Simulation summary

r²SCAN ΔSCF on r²SCAN+rVV10 geometries predicts that a surface Ti atom (bonded to H and 3 O, and to 2 Cl and Mo of the adsorbate; 0.8 Å above the adsorbate-free surface's top heavy atom) beside intact adsorbed MoCl5 on fully oxygen-covered TiN(111), with the O adatoms extending the N sublattice and a third of them carrying H (adsorption density 1.08 nm⁻²) (remark: its lab check passed, but had no case like this; an idealized termination; may be in another magnetic state; a bond of the surface opens; may include a change of magnetic state) has a core-level Ti 2p3/2 binding-energy shift (relative to the substrate's own line) of 0.16 eV and a final-state (screening) part of the Ti 2p3/2 shift (relative to the substrate's own line) of -1.30 eV. r²SCAN ΔSCF gives an O atom (neighbours Ga at 1.88 Å (which has 4 O), Zn at 1.98 Å (4 O), In at 2.11 Å (5 O)) in a-InGaZnO4 (cooling rate 270 K/ps) (pristine structure from quench run 7) (remark: not checked against measurements; a learned potential made the glass) a core-level O 1s binding-energy shift (relative to its element's mean in the defect-free film) of -0.07 eV. HSE06 ΔSCF on r²SCAN geometries predicts that interstitial N next to interstitial O in 4H-SiC (P63mc) (4H polytype, charge -1, on the C site with 4 Si at 1.88 to 1.90 Å, atom: N with 1 C at 1.42 Å and 2 Si at 1.68 to 1.74 Å, part of the defect) (remark: such values missed their lab check) has a core-level N 1s binding-energy shift (relative to N on C's site at charge +1) of -2.79 eV. HSE06-D3(BJ)//r²SCAN+rVV10 gives the reaction Ru(EtCp)2 → Ru(EtCp)* + EtCp* (Ru(EtCp)2 = bis(ethylcyclopentadienyl)ruthenium) on clean, unfunctionalized surface of amorphous Al2O3 (simulation cell cross-section 1.11 nm²) (remark: r2SCAN+rVV10 missed its lab check on barriers; includes a rearrangement of the surface; one patch of a glass that a learned potential made; the saddle covers only part of the step) an activation barrier (from the adsorbed state) of 2.29 eV. harmonic transition-state theory on RPBE//rev-vdW-DF2 gives the reaction Mo(PF2)(PF3)3* → Mo(PF2)(PF3)2* + PF3* on Mo(110) (remark: no saddle, as the path falls straight to the products) a log10 of the forward rate constant in s⁻¹ (200 °C) of 13.0, a log10 of the forward rate constant in s⁻¹ (300 °C) of 13.1, a log10 of the forward rate constant in s⁻¹ (400 °C) of 13.1 and a log10 of the backward rate constant in s⁻¹ (300 °C, per site at unit coverages) of 8.9. r²SCAN on r²SCAN+rVV10 geometries predicts that a surface O atom (bonded to Si, and to Zr of the adsorbate; 0.3 Å below the adsorbate-free surface's top heavy atom) beside reacted Zr(NMe2)4 (turned into C8H26N4Zr (with H2 from the slab, on O)) on α-cristobalite SiO2 (101) with silanol number αOH = 4.9 nm⁻² (single silanols) (adsorption density 0.61 nm⁻²) (remark: other products may be lower) has a Bader charge of O (ground state) of -1.48 e and a Bader charge of O (with the core hole, counting its charge) of -0.85 e. HSE06 predicts that the oxygen vacancy after F addition in the near-interface region of Al2O3 (amorphous) on In2O3(001) (bixbyite) (7.3 Å from interface 1, on the bixbyite In2O3 side) (remark: one site in one model; shallow levels aren't counted) has a stable charge across the gap of bixbyite In2O3 of 1 e. optB88-vdW//rev-vdW-DF2 predicts that the reaction Si(CH3)2(OC(CH3)(CHC(CH3)(O)))* → Si(CH3)(OC(CH3)(CHC(CH3)(O)))* + CH3* on Ni(111) (remark: the same calculation in rev-vdW-DF2 missed its lab check) has an activation barrier from the adsorbed reactant of 0.52 eV. r²SCAN gives a free-standing 0.78 nm diameter [100] nanowire of NbP (I41md) (10 atoms per repeat, as Nb5P5) (remark: not checked against measurements) an excess energy over the bulk crystal (0 K) of 1.038 eV/atom and an excess energy per nominal surface area (0 K) of 2.02 J/m². r²SCAN+rVV10 predicts that the etch step (*N)2(*NH)SiF + HF(g) + H2O(g) → (*N)(*NH)SiF2 + *NH + H2O(g) (HF breaking the Si-N back bond (to *N), with H2O as the proton's relay) on amorphous Si3N4 functionalized with NH2 (4.3/nm²) and NH (4.3/nm²) (site: Si, initial bonds: F 1.61 Å, N 1.70 Å, N 1.78 Å, N 1.82 Å, bond broken: 1.78 Å, cell area: 1.16 nm²) (remark: its edge-sharing tetrahedra may be unusually reactive; one patch of a glass that a learned potential made; one site of one small amorphous model; the surface is metastable, as it has a lower form) has a length of the new Si-F bond in the product of 1.66 Å and a length of the new N-H bond in the product of 1.02 Å. scalar-relativistic r²SCAN gives the O + Re system (two neutral atoms in free space) (spin-polarized (unrestricted), lowest state found) a net number of unpaired spins (0.2 Å apart) of 1, a net number of unpaired spins (0.25 Å apart) of 1, a net number of unpaired spins (0.3 Å apart) of 1, a net number of unpaired spins (0.35 Å apart) of 1, a net number of unpaired spins (0.4 Å apart) of 1 and a net number of unpaired spins (0.45 Å apart) of 1. RPBE gives Al diffusion along the coincidence interface of Cu(111) with β-Si3N4(0001) (9:1 coincidence cell, rotation angle 0°, Si3N4 strained by -0.3% and -0.3%) (remark: the same calculation in r2SCAN missed its lab check; an idealized interface) an activation energy including any defect formation (along [-101]) of 1.72 eV, an activation energy including any defect formation (along [1-21]) of 1.72 eV, an activation energy in the easiest direction minus the bulk's of 0.09 eV and an activation energy in the easiest direction minus the bulk's, plus the segregation energy of -0.26 eV. PBE0-D3(BJ) predicts that the gas-phase reaction MoF4 + H2 → MoHF3 + HF has a magnitude of the transition state's imaginary frequency of 853 cm-1, a H-H distance in the transition state (breaking bond) of 0.925 Å, a Mo-F distance in the transition state (breaking bond) of 2.063 Å, a F-H distance in the transition state (forming bond) of 1.336 Å and a Mo-H distance in the transition state (forming bond) of 1.850 Å. r²SCAN-D4//ωB97X-D3(BJ) gives the gas-phase dissociative ionization e⁻ + WOCl4(OH2) → WOCl3(OH2)⁺ + Cl + 2 e⁻ (remark: not checked against measurements) a thermochemical threshold energy at 0 K of 10.57 eV. LDA on r²SCAN+rVV10 geometries predicts that a freestanding (-111)-oriented monoclinic ZrO2 (P21/c) thin film with a thickness of 6 cation layers (bare, defects per 44 Å²: 2 Y on Zr and 1 V_O, dopant position: cation layer 1 (surface)) (remark: the same calculation in r2SCAN+rVV10 missed its lab check) has a segregation energy from the film's middle (negative if favorable) of -0.992 eV per Y. HSE06 ΔSCF on r²SCAN+rVV10 geometries gives a Cl atom (in AlCl; bonded to Al) of the adsorbed product of the step O-H* + O-AlCl2* → (O)2AlCl* + HCl (earlier: AlCl3 monomer binds at O-H and loses Cl as HCl) on OH/H-terminated Si(100)-(2×1) (one of each per dimer, all OH on the same side of the dimer row) (adsorption density 0.85 nm⁻²) (remark: not checked against measurements; the product may have lower forms) a core-level Cl 2p3/2 binding-energy shift (relative to Cl bonded to Al in gaseous AlCl3) of -1.64 eV. ωB97X-D3(BJ) gives gaseous Mn(MeCp)(CO)3⁻ (doublet, anion of: tricarbonyl(methylcyclopentadienyl)manganese) (remark: a structure keeps a stray imaginary mode; the ion is at best metastable) a Hirshfeld charge on the Mn atom of -0.01 e, a Hirshfeld charge on the methylcyclopentadienyl ligand of -0.36 e, a Hirshfeld charge on each carbonyl ligand of -0.21 e, a Hirshfeld spin population on the Mn atom of 0.83, a Hirshfeld spin population on the methylcyclopentadienyl ligand of 0.14 and a lowest Hirshfeld spin population on one carbonyl ligand of -0.03. r²SCAN ΔSCF on HSE06 geometries predicts that an O atom (bonded to 4 Ga at 1.88 to 2.13 Å; 6.1 Å into the β-Ga2O3 from the interface) in a stack of amorphous SiO2 layer on beta-Ga2O3(-201) (remark: atoms' shifts narrowly missed their lab check; one small model of the interface) has a core-level O 1s binding-energy shift (relative to the mean line inside the β-Ga2O3) of 0.14 eV. ωB97X-D3(BJ) predicts that gaseous FeCpCl (name: chloro(cyclopentadienyl)iron) has a shortest Fe-C distance (center to ligand) of 2.210 Å, a longest Fe-C distance (center to ligand) of 2.295 Å, a Fe-Cl distance of 2.164 Å and a Cl-Fe-Cp angle of 177 degrees. ωB97M-V/SMD//B3LYP-D4 predicts that the aqueous oxidation of the Si-As bond of Si(OH)3-AsH2 (a cluster model of arsenic-doped silicon) by H2O2 (1 M etchant, +3 explicit H2O, multi-step oxidation) (remark: this method missed its lab check) has a Gibbs energy barrier at 25 °C (largest rise from the reactants or any minimum reached first) of 96.6 kJ/mol, a log10 of the Eyring rate per bond in s⁻¹ (25 °C, 1 mol/L of etchant) of -4.1 and a log10 of the second-order Eyring rate constant per bond in L mol⁻¹ s⁻¹ (25 °C, dilute limit) of -4.1. scalar-relativistic Hartree-Fock predicts that the Ru + Sb system (two neutral atoms in free space) (lowest state found, impact parameter b = 0, vs. Ecm) (remark: not checked against measurements) has a distance of closest approach (at 3 eV) of 2.055 Å, a distance of closest approach (at 10 eV) of 1.795 Å, a distance of closest approach (at 30 eV) of 1.533 Å, a distance of closest approach (at 100 eV) of 1.233 Å, a distance of closest approach (at 300 eV) of 0.966 Å and a distance of closest approach (at 1000 eV) of 0.711 Å. r²SCAN gives InAs (F-43m) (in tension along [100], other stresses relaxed) a distance between the In-As neighbours that the load stretches most (at 12.5% tensile strain) of 2.699 Å, a distance between the In-As neighbours that the load stretches most (at 15% tensile strain) of 2.714 Å, a distance between the In-As neighbours that the load stretches most (at 17.5% tensile strain) of 2.731 Å, a distance between the In-As neighbours that the load stretches most (at 20% tensile strain) of 2.750 Å, a distance between the In-As neighbours that the load stretches most (at 22.5% tensile strain) of 2.768 Å and a distance between the In-As neighbours that the load stretches most (at 25% tensile strain) of 2.787 Å. BEEF-vdW on rescaled rev-vdW-DF2 geometries gives P in place of one Al atom 5.5 Å below the Al-terminated γ-TiAl(110) surface (indices of the four-atom cell) (remark: the same calculation in rev-vdW-DF2 missed its lab check on pure metals) a substitution energy (P taken from gaseous PH3 minus 3/2 H2, Al returned to solid Al) of -0.52 eV. rev-vdW-DF2 predicts that F* on Ru(0001) (remark: this method missed its lab check) has an adsorption energy (negative if bound) of -4.28 eV and a formation energy (against HF(g) and H2(g)) of -0.39 eV.